We ran PET-OMAD-S (machine-learned potential) on orthorhombic NiCo3Si8 in Cmmm, orthorhombic (-0.8% biaxial strain in the (001) plane) and found that its volume is 12 Å³/atom.
We ran rMS-RPBEl on trigonal Ba2MnO3 in P-3m1, trigonal (remark: doubtful: it includes the strain energy of another functional's geometry) and found that its formation energy is -1.9 eV/atom.
When CH3GeNO in Pnma is calculated with HSE06+D3, the volume is 13 Å³/atom.
When trigonal V3MnGa2C2 in P3m1, trigonal is calculated with r2SCAN meta-GGA, the volume is 12 Å³/atom.
When orthorhombic Fe5PtPdNi3 in Amm2, orthorhombic is calculated with r2SCAN meta-GGA, the magnetic moment is 1.8 μB/atom.
We ran PET-MAD-S 1.6 (machine-learned potential) on monoclinic Zn6SSeTe4 in Cm, monoclinic and found that its formation energy is -0.6 eV/atom.
We ran DFT-LDA on orthorhombic Li2HgGeS2Se2 in Fmm2, orthorhombic (+2% biaxial strain in the (001) plane) and found that its electron effective mass is 0.16 m_e.
We ran HSE12s on Mn3Ga in Pmm2 and found that its volume is 18 Å³/atom.
When monoclinic ordered Zn0.5Hg0.5S in P2_1/m, monoclinic is calculated with rev-vdW-DF2, the shear modulus (Hill average) is 8.21 GPa, the Young's modulus (Hill average) is 21.39 GPa and the Poisson's ratio (Hill average) is 0.302.
We ran TM on cubic NbCu7 in Fm-3m, cubic and found that its density of states within about 0.2 eV of the Fermi level is 0.566 states/eV per atom, its spin polarisation near the Fermi level is 35.27 % and its largest spin moment on one atom is 0.892 μB.
When Fe5Pt4Ni4 in I4/m (at 4 GPa) is calculated with r2SCAN meta-GGA, the density of states within about 0.4 eV of the Fermi level is 0.764 states/eV per atom, the spin polarisation near the Fermi level is -63.05 % and the largest spin moment on one atom is 3.092 μB.
We ran HSE06 hybrid DFT on tetragonal Ca2PdGa3Al4 in P-4m2, tetragonal and found that its formation energy is -0.5 eV/atom.
When orthorhombic HfPb in Cmcm, orthorhombic is calculated with r2SCAN meta-GGA, the density of states within about 0.4 eV of the Fermi level is 0.440 states/eV per atom and the highest zone-centre vibration of the computed cell is 154.7 cm⁻¹.
When cubic Sr2ScAuO6 in Fm-3m, cubic (at 3 GPa) is calculated with HSE06 hybrid DFT (remark: doubtful), the electron effective mass is 0.52 m_e.
When tetragonal Hg2Mg2S3Te in P4mm, tetragonal is calculated with r2SCAN meta-GGA, the volume is 23 Å³/atom.
When rhombohedral CdZn3GeO6 in R3m, rhombohedral is calculated with SevenNet-l3i5 (machine-learned potential) (remark: without LO-TO splitting), the highest zone-center phonon is 577 cm-1.
We ran r2SCAN+D3(BJ) on 1T-NbS2 (-1% uniaxial strain along [0001]) and found that its density of states within about 0.2 eV of the Fermi level is 0.602 states/eV per atom and its mean Fermi velocity is 4.526 10⁵ m/s.
We ran DFT (PBEsol) on trigonal Cd7BeS6Se2 in P3m1, trigonal (-1% biaxial strain in the (11-20) plane) and found that its hole mass (harmonic mean over directions) is 0.396 m_e, its energy relative to the unstrained cell is 1.391 meV/atom and its mean in-plane stress, positive in tension is -0.832 GPa.
We ran rev-vdW-DF2 on monoclinic TaPtTe4 in P2/m, monoclinic and found that its density of states within about 0.2 eV of the Fermi level is 0.621 states/eV per atom.
We ran sX-LDA on rhombohedral KScBi2O6 in R3, rhombohedral (R3 order with 50% unlike pairs) and found that its theoretical band gap is 2.1 eV.
When monoclinic Bi3SbSe3 in P2_1/m, monoclinic is calculated with PET-OMAD-S (machine-learned potential), the lowest optical phonon at the zone centre (negative if imaginary) is 16.53 cm⁻¹.
When tetragonal RbMg4Sb3 in P4/mmm, tetragonal is calculated with SevenNet-0 (machine-learned potential), the lowest optical phonon at the zone centre (negative if imaginary) is 32.42 cm⁻¹.
When monoclinic Lu4Co2Sn5 in C2/m, monoclinic is calculated with HSE06 hybrid DFT, the density of states within about 0.4 eV of the Fermi level is 0.400 states/eV per atom.
When cubic VMnFeGa in F-43m, cubic is calculated with r2SCAN meta-GGA (remark: doubtful), the bulk modulus is 121 GPa.
When orthorhombic Au2GaPb2 in Cmc2_1, orthorhombic (-2.25% uniaxial strain along [100]) is calculated with HSE06 hybrid DFT, the density of states within about 0.2 eV of the Fermi level is 0.247 states/eV per atom.
When monoclinic Hf2Sn3S10 in C2/m, monoclinic (on the lattice of Hf2Sn3Se10) is calculated with HSE06+D3(BJ), the theoretical band gap is 1.3 eV.
We ran DFT (PBEsol) on monoclinic Pb2HgSTeSe in Cm, monoclinic and found that its formation energy is -0.3 eV/atom.
When tetragonal MnFe2MgN in P4/mmm, tetragonal is calculated with r2SCAN meta-GGA (remark: doubtful: it relaxed to a cell whose proportions differ from the given one's by over 8%), the bulk modulus is 153 GPa.
When Pt2Ag in I4/mmm is calculated with DFT (PBEsol), the formation energy is 0.0 eV/atom.
We ran r2SCAN meta-GGA on hexagonal HfNiAl in P-62m, hexagonal and found that its density of states within about 0.2 eV of the Fermi level is 0.364 states/eV per atom.
When VBr3 in C2/m (spins alternating (001) planes) is calculated with r2SCAN meta-GGA (remark: doubtful: it includes the strain energy of another functional's geometry), the energy relative to the ferromagnetic start is 0.14 meV per V atom.
When rhombohedral PtSe2 in R-3m, rhombohedral is calculated with r2SCAN+rVV10, the formation energy is -0.4 eV/atom.